| Compound | Space group | Method | Result |
|---|---|---|---|
| MgZnO2 | C2/m | r²SCAN | cell volume per atom 10 Å^3/atom |
| YbBr2 (ytterbium(II) bromide) | P-3m1 | r²SCAN+rVV10 | me* 0.66 mₑ |
| Mn3Co4 | I4mm | PBEsol+DMFT | largest paramagnetic-state d-shell local moment at long times 3.641 μB; maximum equal-time d-shell moment 3.784 μB |
| Ga3Al2P4Sb | R3m | GFN1-xTB (tight binding) | cell volume per atom 23 Å^3/atom |